Computed values

* AlInS3 (space group No. 8), ultrathin sheet, 3 ML: PBE+D3(BJ) (remark: doubtful) IP 6.51 eV